DFT results

With transition-state theory on HSE06-D3(BJ)//r2SCAN+rVV10, we obtain for MoO2Cl2 adsorbed on a full inhibitor layer of dichlorodimethylsilane (bound by SiMe2Cl2 + H* → SiC2H6Cl* + HCl; 3.6 per nm²), less one molecule per cell, on amorphous Al$_{2}$O$_{3}$ surface with an OH density of 7.2 nm⁻² (1.11 nm² cell) (remark: not checked against measurements; one patch of a glass that a learned potential made; the slab has a lower form; with estimated vibrations) a Arrhenius activation energy of molecular desorption (400 °C) of 0.69 eV, a log10 of the rate constant of molecular desorption in s⁻¹ (250 °C) of 9.7, a log10 of the rate constant of molecular desorption in s⁻¹ (400 °C) of 11.3 and a log10 of the rate constant of molecular desorption in s⁻¹ (550 °C) of 12.2.
With transition-state theory on ωB97M-V//r2SCAN+rVV10, we obtain for Si2Cl6 adsorbed on amorphous SiO$_{2}$ surface with an OH density of 4.1 nm⁻² (1.45 nm² cell) (remark: not checked against measurements; one patch of a glass that a learned potential made; the slab has a lower form) a Arrhenius activation energy of molecular desorption (250 °C) of 0.73 eV, a log10 of the rate constant of molecular desorption in s⁻¹ (150 °C) of 8.3, a log10 of the rate constant of molecular desorption in s⁻¹ (250 °C) of 10.0, a log10 of the rate constant of molecular desorption in s⁻¹ (350 °C) of 11.1 and a log10 of the rate constant of molecular desorption in s⁻¹ (450 °C) of 11.9.